clean Cu(111) surface after uptake of 18.2 F atoms/nm², reaction HF(g) → F(surface) + 1/2 H2(g), cell area 0.66 nm² | r²SCAN+rVV10 (remark: this method missed its lab check; a rebuilt layer, which a real surface needn't reach) | mean reaction energy (from zero up to this coverage) -0.07 eV
clean Al(110) surface after uptake of 26.7 F atoms/nm², reaction HF(g) → F(surface) + 1/2 H2(g), cell area 0.90 nm² | r²SCAN+rVV10 (remark: this method missed its lab check; a rebuilt layer, which a real surface needn't reach) | mean reaction energy (from zero up to this coverage) -2.16 eV
H-terminated Si(100)-(2×1), one H per dimer atom, after substituting Br for 5.1 H per nm², reaction H(surface) + 1/2 Br2(g) → Br(surface) + 1/2 H2(g), cell area 1.18 nm² | HSE06//r²SCAN+rVV10 (remark: r2SCAN+rVV10 missed its lab check on metals) | mean reaction energy (from zero up to this coverage) -1.20 eV
rearranged form of fluorinated monoclinic ZrO2(-111), with F, after replacing 0.8 O per nm² by 2 F each, reaction O(surface) + 2 HF(g) → 2 F(surface) + H2O(g), 1.33 nm² cell | RPBE//r²SCAN+rVV10 (remark: not checked against measurements; a rebuilt layer, which a real surface needn't reach) | mean reaction energy (from zero up to this coverage) -0.36 eV
rearranged form of amorphous HfO2 with F, after replacing 0.8 O per nm² by 2 F each, reaction O(surface) + F2(g) → 2 F(surface) + 1/2 O2(g), 1.20 nm² cell | r²SCAN+rVV10 (remark: not checked against measurements; one patch of a glass that a learned potential made) | mean reaction energy (from zero up to this coverage) -4.78 eV
initially bare (010) surface of α-MoO3 after O → 2 F exchange at 5.4 O sites per nm², reaction O(surface) + F2(g) → 2 F(surface) + 1/2 O2(g), cell area 1.29 nm² | r²SCAN+rVV10 (remark: not checked against measurements; a rebuilt layer, which a real surface needn't reach; the slab may be too thin) | mean reaction energy (from zero up to this coverage) -3.61 eV
HF-modified hydroxylated α-quartz SiO2(0001), starting from 9.7 geminal silanols per nm² and adsorbing 0.7 HF per nm², reaction HF(g) → HF(surface, split or whole), cell area 1.44 nm² | r²SCAN+rVV10 (remark: not checked against measurements) | mean reaction energy (from zero up to this coverage) -0.73 eV
clean Ir(111) surface after uptake of 15.7 S atoms/nm², reaction S(g) → S(surface), cell area 0.76 nm² | RPBE//r²SCAN+rVV10 (remark: r2SCAN+rVV10 missed its lab check; a rebuilt layer, which a real surface needn't reach) | mean reaction energy (from zero up to this coverage) -3.29 eV